Calculations on In3AlO6 in R-3 with GGA-PBEsol yield a bulk modulus of 171 GPa. Calculations on Al3BN2As2 in P3m1, #156 with MACE-MPA-0 (machine-learned potential) yield a bulk modulus of 113 GPa. With GGA-PBEsol, we obtain for CaPdF6 in Fm-3m, #225 a bulk modulus of 59 GPa. Calculations on Cs2KIrBr6 in Fm-3m with PET-OMAD-S (machine-learned potential) yield a bulk modulus of 18 GPa. Calculations on Ag4SSe in P4mm, #99 with MACE-MPA-0 (machine-learned potential) yield a bulk modulus of 20 GPa. With GGA-PBEsol, we obtain for LiCu2Ge in Fm-3m a bulk modulus of 104 GPa. With GGA-PBEsol, we obtain for SrCaNBr in P63mc, #186 a bulk modulus of 55 GPa. Calculations on Na2TlGaSe6 in Cm, #8 with PET-OMat-S (machine-learned potential) yield a bulk modulus of 18 GPa. With SG4, we obtain for LaIr5Al2 in I4/mmm a bulk modulus of 222 GPa. Calculations on Zr2Nb2SnGe in Cmcm, #63 with HSE yield a bulk modulus of 144 GPa. Calculations on PtPdCoNi in Imma, #74 with EAM (force field) yield a bulk modulus of 210 GPa. With PET-MAD-S 1.6 (machine-learned potential), we obtain for Hg4S3Se in I4/mmm, #139 a bulk modulus of 68 GPa. With MACE-MPA-0 (machine-learned potential), we obtain for Ta2W2Nb in I4mm a bulk modulus of 257 GPa. With PET-OMAD-S (machine-learned potential), we obtain for InGa5Sb6 in R3, #146 a bulk modulus of 47 GPa. With GGA-PBEsol, we obtain for Si2SeO3 in C2, #5 a bulk modulus of 28 GPa. With GGA-PBEsol, we obtain for V2Cr2Mo in Amm2, #38 a bulk modulus of 246 GPa.